DFT results

Within PET-MAD-S 1.6 (machine-learned potential), a (001)-oriented surface of Si6 Ta2 Ti1 in C222 (d_slab = 19.8 Å) is found to have a surface energy of 2.32 J/m2.
A (101̄0)-oriented surface of Cu2 Ru4 Ta3 Ti3 in P3̄m1 (d_slab = 3.8 Å) was studied in PET-OMAD-S (machine-learned potential), where its surface energy equals 2.35 J/m2.
Within DFT (PBE), a (100)-oriented surface of Co1 Ge1 Ni1 Si1 in P2₁ (d_slab = 4.6 Å) is found to have a surface energy of 1.10 J/m2.
Within r2SCAN meta-GGA, the (100) surface of HfTiO4 in C2/m (6.0 Å film) (remark: doubtful: it includes the strain energy of another functional's geometry) is found to have a surface energy of 0.72 J/m2.
Within MACE-MPA-0 (machine-learned potential), a (110)-oriented surface of gamma-TiAl in P4/mmm (d_slab = 5.9 Å) is found to have a surface energy of 1.65 J/m2.
Within MACE-MPA-0 (machine-learned potential), a (110)-oriented surface of Ga2 Ni3 Sb2 in C2/m (d_slab = 7.3 Å) is found to have a surface energy of 0.91 J/m2.
Within r2SCAN meta-GGA, the (001) surface of rock-salt SnTe in Fm-3m (18.9 Å film) (remark: doubtful: it includes the strain energy of another functional's geometry) is found to have a surface energy of 0.19 J/m2.
Within PET-MAD-S 1.6 (machine-learned potential), a (101̄0)-oriented surface of Al3 Nb1 Ti2 in P3̄m1 (d_slab = 7.8 Å) is found to have a surface energy of 2.10 J/m2.